compound  space group  functional  result  measured
La2RhS  Cmcm  r2SCAN+rVV10  V/N 24.7 Å3/atom  -
Y2Mo2O7  I4_1/a  HSE06 hybrid DFT  largest magnitude of the magnetisation integrated over one Mo-centred atomic sphere 1.12 μB  -
Zn4GaSn  F-43m  r2SCAN meta-GGA  DOS(EF) 0.33 per eV per atom  -
Ba4RhAsBr2  P2/m  r2SCAN+rVV10  Bader partial charge averaged over Ba sites 1.28 e; Bader partial charge averaged over Rh sites -1.61 e; Bader partial charge averaged over As sites -1.81 e; Bader partial charge averaged over Br sites -0.85 e  -
NaTbP2S6  P-1  r2SCAN meta-GGA  5d orbital population per Tb atom (occupied states) 1.7; 3p orbital population per P atom (occupied states) 2.9; 3p orbital population per S atom (occupied states) 4.6; VBM-referenced center of mass of the occupied S 3p partial DOS -2.20 eV  -
CsReCl2F6  P2_1/c  r2SCAN meta-GGA  average QTAIM atomic volume of Cs 37.2 Å³; average QTAIM atomic volume of Re 10.1 Å³; average QTAIM atomic volume of Cl 27.1 Å³; average QTAIM atomic volume of F 16.7 Å³  -
LaCu2As2O4Se2  C2/m  r2SCAN meta-GGA  4s orbital population per As atom (occupied states) 1.4; centre of gravity of the occupied As 4s states with respect to the Fermi energy -8.15 eV; 4p orbital population per As atom (occupied states) 1.8; centre of gravity of the occupied As 4p states with respect to the Fermi energy -4.50 eV; 2p orbital population per O atom (occupied states) 4.8; centre of gravity of the occupied O 2p states with respect to the Fermi energy -3.70 eV  -
CrSnO4  I-4m2  r2SCAN+U  N(EF) including spin-orbit coupling 0.05 per eV per atom  -
Na4Sr3P4  Immm  r2SCAN shifted to the HSE06 gap  calculated absorption threshold measured from the band-gap energy 0.28 eV; lowest photon energy with direct absorption coefficient α_dir ≥ 10 μm⁻¹ 2.82 eV; direct contribution to the absorption coefficient at 589 nm 3.4 per μm; ideal solar conversion efficiency of a 0.5 micron thick PV cell without phonon-assisted absorption 17.7 %  -
Y4MgIn3  I4/mmm  r2SCAN meta-GGA  CIELAB lightness L* 80; CIELAB red-green coordinate a* 3; CIE b* -1; CIELAB chroma C* 3  -
ScAu2Zn  Fm-3m  r2SCAN meta-GGA  NN Au–Zn separation 2.83 Å; NN Sc–Au separation 2.83 Å  -
AcFePoO6  P-31c  r2SCAN+U  separation of the two highest valence bands in the VBM spin channel 0.00 eV  -
FrLuHgS3  Cmcm  r2SCAN+rVV10 shifted to the HSE06 gap  refractive index at 589 nm for light polarized along a 2.40; nb(589 nm) 2.31; nc(589 nm) 2.56  -
La2Sc2CBi2  I4/mmm  r2SCAN+rVV10  centre of gravity of the occupied C 2p states with respect to the Fermi energy -2.48 eV; 6s orbital population per Bi atom (occupied states) 1.6; centre of gravity of the occupied Bi 6s states with respect to the Fermi energy -11.38 eV; 6p orbital population per Bi atom (occupied states) 3.7; centre of gravity of the occupied Bi 6p states with respect to the Fermi energy -2.95 eV  -
Ag2ZnSeBr2  Cmc2_1  r2SCAN+rVV10  4p orbital population per Br atom (occupied states) 5.6; VBM-referenced center of mass of the occupied Br 4p partial DOS -3.25 eV  -
Rb4TlCl5  I4/m  r2SCAN+rVV10  Bader partial charge averaged over Rb sites 0.85 e; Bader partial charge averaged over Tl sites 0.72 e; Bader partial charge averaged over Cl sites -0.82 e  -
NaSr3OsO6  R-3c  r2SCAN meta-GGA  maximum local spin magnetic moment μ_spin within a sphere 1.35 μB; average spin splitting within 1 eV below the valence band maximum 0.005 eV; mean spin-splitting energy over the first 1 eV of the unoccupied bands 0.009 eV; energy change from the most favourable altermagnetic order to the most favourable competing order 11 meV per magnetic atom  -
Ba2InZrO6  Fm-3m  r2SCAN meta-GGA  bare conduction-electron plasma energy Ep 2.15 eV; lowest volume plasmon energy Ep 1.38 eV; width Δ(ħω) of the transparency band above the plasmon 4.44 eV; fraction of incident sunlight absorbed by an opaque specimen 76 %; visible light transmittance of a 10 nm film 97 %; average interband ε₂ between 800 and 2500 nm 1.7  -
MgCO3  Pnma  r2SCAN shifted to the HSE06 gap  refractive index at 589 nm for light polarized along a 1.54; nb(589 nm) 1.68; nc(589 nm) 1.67  MgCO3 (magnesite, R-3c): refractive index 1.717 (single crystal, at 589 nm, in the basal plane), refractive index 1.515 (single crystal, at 589 nm, along c)
Fe2Ir  C2/m  r2SCAN meta-GGA  dNN(Fe–Fe) 2.50 Å; NN Fe–Ir separation 2.56 Å  -
Ag2TeI4  I4/m  HSE06 hybrid DFT  calculated Eg (direct) 2.37 eV; calculated fundamental gap including spin–orbit effects 2.28 eV; calculated minimum direct band gap with spin-orbit coupling 2.30 eV  -
V3FeRu2  Cmmm  r2SCAN meta-GGA  V/N 13.0 Å3/atom  -
barium cerium(IV) phosphate (BaCe(PO4)2)  C2  r2SCAN + SOC  energy separation of the spin-split valence bands 1 meV; conduction-electron spin splitting 75 meV  -
CsNa2Gd2(BO3)(PO4)2  Cmcm  r2SCAN meta-GGA  average QTAIM atomic volume of Cs 38.7 Å³; average QTAIM atomic volume of Na 8.6 Å³; average QTAIM atomic volume of Gd 14.5 Å³; average QTAIM atomic volume of B 1.6 Å³; average QTAIM atomic volume of P 2.8 Å³; average QTAIM atomic volume of O 17.3 Å³  -